monoclinic strontium pyroniobate (Sr2Nb2O7) (C2/m), (110) facet, 5.6-Å-thick slab | r2SCAN+D3(BJ) | calculated E_g (direct) 4.501 eV; vs experimental value: bulk Sr2Nb2O7 (layered perovskite, Cmc21): band gap = 4.0 eV
orthorhombic SrPb4Se4S (Immm) | PET-OMat-S (machine-learned potential) | transverse elastic wave velocity in the polycrystal 1.841 km/s | Θ_D (elastic) 197.1 K